Simulation summary

## SnHfSi$_{2}$O$_{8}$ (space group P$\bar{1}$, no. 2)
DFT (PBE) results
density: 6.573 g/cm³
mean distance to the nearest neighbour: 1.833 Å
lattice constant a: 4.588 Å
lattice constant b: 5.331 Å
lattice constant c: 5.341 Å
mean distance from Si to its 6 nearest neighbours: 1.836 Å

## WTi3O8 (space group Cmmm), neutral Ti vacancy (site 1 of 2), 24-atom cell, from the pure elements
r2SCAN meta-GGA results
formation energy: 5.20 eV

## CaCl$_{2}$ (calcium dichloride), (001) film, ~10 Å thick
HSE06@PBE results
electron affinity: 1.41 eV

## SnGe$_{3}$S$_{2}$Se$_{2}$ (space group Pm, no. 6), neutral S$_{\mathrm{i}}$, supercell of 32 atoms
rVV10 results
largest shift of a host atom: 0.744 Å

## TiVSiGe (space group Cm)
DFT-LDA results
density of states within about 0.4 eV of the Fermi level: 0.690 states/eV per atom

## GaAl$_{2}$B$_{2}$N$_{5}$ (space group R3m, no. 160), C$_{\mathrm{N}}$ (site 3 of 5), x_C = 20%
LAK results
remark: doubtful
net spin moment of the cell: 0.234 μB
largest spin moment on one atom: 0.125 μB

## SrZn$_{2}$AsSb (space group P3m1, no. 156)
PET-OMAD-S (machine-learned potential) results
volume: 24.1 Å³ per atom

## GeSiO$_{4}$(100) (space group Pmn2$_{1}$, no. 31), film thickness 5.6 Å
PBE+D3(BJ) results
remark: doubtful: it includes the strain energy of another functional's geometry
surface energy: 1.21 J/m²

## Te$_{8}$Se(100) (space group C2, no. 5), film thickness 7.4 Å
DFT (PBE) results
electron affinity: 4.02 eV

## AlB2-type chromium diboride(11$\bar{2}$0), film thickness 5.9 Å
CHGNet 0.3.0 (machine-learned potential) results
surface energy: 1.34 J/m²

## SnGeSe2 (space group Pmc21), sheet, 2 layers
DFT-LDA results
remark: doubtful
electron affinity: 4.36 eV

## In2Ga4As5P (space group Cm)
SevenNet-l3i5 (machine-learned potential) results
longitudinal speed of sound in a polycrystal: 4.366 km/s
transverse speed of sound in a polycrystal: 2.428 km/s
elastic Debye temperature: 274.9 K

## TiSiN$_{2}$O (space group Cc, no. 9)
DFT (PBE) results
volume: 14.4 Å³ per atom

## Zn$_{8}$Se$_{2}$Te$_{5}$S (space group Pm, no. 6)
DFT (PBE) results
calculated band gap: 0.56 eV

## LiCuBr$_{2}$(100) (space group Pmn2$_{1}$, no. 31), film thickness 8.0 Å
DFT (PBE) results
electron affinity: 2.97 eV

## PtSb$_{2}$ (platinum diantimonide) (space group P$\bar{3}$m1, no. 164), (11$\bar{2}$0) slab, film thickness 7.9 Å
DFT (PBE) results
remark: doubtful: it includes the strain energy of another functional's geometry
surface energy: 0.83 J/m²

## FeNiB(010) (space group Ima2, no. 46), film thickness 7.5 Å
DFT (PBEsol) results
mean distance to the nearest neighbour: 2.032 Å
distance between the film's outermost nuclei: 6.522 Å
shortest distance between two atoms: 1.922 Å

## Tl$_{2}$O (thallous oxide) (space group R$\bar{3}$m, no. 166), sheet, layer count 1
rev-vdW-DF2 results
cleavage energy: 0.29 J/m²

## CdHg$_{4}$Te$_{5}$ (space group I$\bar{4}$m2, no. 119)
DFT (PBE) results
calculated band gap: 0.00 eV
experiment: Hg0.8Cd0.2Te (alloy, F-43m): band gap 0.16 eV (298 K, optical absorption)

## ZrSiTe (zirconium silicon telluride) (space group P4/nmm, no. 129), neutral v$_{\mathrm{Zr}}$, 24-atom host supercell, chemical potentials taken from the elemental phases
DFT (PBE) results
remark: doubtful: it includes the strain energy of another functional's geometry
formation energy: 3.96 eV

## Nb$_{2}$WMoS$_{8}$ (space group Pmm2, no. 25)
GFN1-xTB (tight binding) results
density of states within about 0.4 eV of the Fermi level: 0.616 states/eV per atom

## GaSBr, As substituting for S in a sheet, 12.5% As
DFT (PBEsol) results
height between the outermost atoms: 5.863 Å
mean distance from the doped site to its 4 nearest neighbours: 2.532 Å
change in area per atom: -0.798 %

## AuSn$_{4}$ (space group C2/c, no. 15), neutral H$_{\mathrm{i}}$, supercell of 30 atoms
r²SCAN+SOC results
density of states within about 0.4 eV of the Fermi level: 0.354 states/eV per atom

## WMoS$_{4}$ (space group Cm, no. 8), sheet, 2L
r²SCAN+D3(BJ) results
hole mass (harmonic mean over directions): 0.989 m_e